1. F6 Fe1 Ni1 Tl2 (space group I4/mmm): r²SCAN+U E_above_hull 0.0 meV per atom, D_calc 7.48 g/cm^3, ΔHf (incl. SOC) -2.211 eV/atom
2. NpI2Br2 (space group P2/m): r²SCAN+rVV10 E_above_hull 78 meV per atom, crystal binding energy relative to isolated atoms 3.49 eV/atom, D_calc 5.52 g/cm^3, ΔHf (incl. SOC) -1.324 eV/atom
3. Bi1 Pb1 S3 Tl1 (space group P2_1/m): r²SCAN+rVV10 E_above_hull 6 meV per atom, crystal binding energy relative to isolated atoms 3.42 eV/atom, D_calc 7.44 g/cm^3, ΔHf (incl. SOC) -0.435 eV/atom
4. Cl8 Cr1 Cu2 K1 (space group P-1): r²SCAN+U+rVV10 E_above_hull 36 meV per atom, D_calc 2.89 g/cm^3